Simulation summary

We ran SOGGA on the neutral point defect V_Nb (14-fold site) in InNb3 (space group P4/mmm, #123) (32-atom supercell) and found that its density of states within about 0.4 eV of the Fermi level is 0.742 states/eV per atom.